First-principles data

Ag2HgSnTe2S2 in C2 by DFT-HSE06 -> computed direct band gap 0.58 eV, computed E$_{g}$ (with SOC) 0.48 eV
Bi4GeTe7 in P-3m1 by r2SCAN+rVV10 -> cell volume per atom 33.5 Å3/atom
ZnBe$_{2}$Te$_{3}$(22$\bar{1}$) slab in Cc by DFT-r2SCAN -> surface energy γ 0.53 J/m²
φ-Mn$_{3}$Al$_{10}$ by DFT-r2SCAN -> crystallographic density D$_{x}$ 3.75 g/cm³, E$_{hull}$ (compound itself excluded from the hull) -12 meV per atom, cohesive energy E$_{c}$ 3.72 eV/atom, electronic density of states at the Fermi level N(E$_{F}$) 0.33 per eV per atom; vs experiment: density 3.708 g/cm³ (X-ray)
Y2CSe in R-3m by r2SCAN+rVV10 -> crystallographic density D$_{x}$ 5.57 g/cm³, E$_{hull}$ (compound itself excluded from the hull) -50 meV per atom, cohesive energy E$_{c}$ 6.21 eV/atom, electronic density of states at the Fermi level N(E$_{F}$) 0.01 per eV per atom
V$_{3}$Cr$_{3}$Ge$_{2}$ in R32 by a calculation of the electrons' pair interaction (RPA screening on LDA's bands) -> Coulomb parameter μ 0.22
Fe14AlSi in P4/mmm by DFT-r2SCAN -> cell volume per atom 11.9 Å3/atom
LiSn3Se4 in I4/mmm by RPBE (remark: on (100)) -> C$_{dl}$ (RPBE) 12.8 μF/cm², E$_{pzc}$ from RPBE -0.33 V
Ti$_{6}$O$_{2}$N in P$\bar{3}$1m by DFT-r2SCAN -> cell volume per atom 12.1 Å3/atom
Sb3O7F in Cmmm by DFT-r2SCAN -> ΔH$_{f}$ -1.48 eV/atom
Hg2CdSe2S in Cmc21 by the study of doping limits (r2SCAN+rVV10, against HSE06's band edges) -> n-type dopability limit below the conduction-band minimum (CBM) -0.77 eV, p-type dopability limit above the valence band edge 0.03 eV, doping limit (lesser of n-type and p-type) -0.77 eV
Ti$_{5}$Ga$_{4}$(0001) slab in P6$_{3}$/mcm by DFT-r2SCAN -> vacuum work function 3.86 eV
chalcopyrite copper gallium disulfide by the study of doping limits (r2SCAN, against HSE06's band edges) -> n-type dopability limit below the conduction-band minimum (CBM) 0.71 eV, p-type dopability limit above the valence band edge -0.33 eV, doping limit (lesser of n-type and p-type) -0.33 eV
Sm$_{2}$ErSi$_{2}$ in P4/mbm by DFT-r2SCAN (remark: 4f moments left out; the magnetic order is undecided) -> net magnetic moment μ 0.10 μB/atom
Sr$_{5}$Bi$_{3}$ in P6$_{3}$/mcm by r2SCAN+rVV10 -> cell volume per atom 37.9 Å3/atom
UNi$_{4}$Pt in F$\bar{4}$3m by DFT-r2SCAN -> shear modulus G 80 GPa, tensile modulus 212 GPa
CsCl-type thallous iodide by an optimally tuned hybrid (PBE-based) -> tuned percentage of short-range HF exchange 35.2 %, ⟨r²⟩ − ⟨r⟩² of the Wannier function used for tuning 4.25 Å²
NaPrSe$_{2}$ in R$\bar{3}$m by DFT-r2SCAN -> crystallographic density D$_{x}$ 4.81 g/cm³, E$_{hull}$ (compound itself excluded from the hull) -79 meV per atom
Zr$_{3}$ON(11$\bar{2}$3) slab in R$\bar{3}$ by DFT-r2SCAN -> surface energy γ 1.76 J/m²
scheelite-type europium(II) molybdate(114) slab by r2SCAN+U+rVV10 -> surface energy γ 0.85 J/m²
PbMgO$_{3}$ in R$\bar{3}$ by DFT-HSE06 -> net magnetic moment μ 0.00 μB/atom
Ca2Zn2P3 in C2/m, (100) surface by DFT-r2SCAN -> surface energy γ 0.83 J/m²
Zn2TaN3 in Cmc21 by DFT-r2SCAN -> ΔH$_{f}$ -0.69 eV/atom
HgCd2S3 in Cc, P on S's site by r2SCAN+rVV10, against HSE06's band edges -> donor ionization energy 0.95 eV, acceptor level above the VBM 0.58 eV, energy separation between the deepest defect level and the nearest band edge 0.58 eV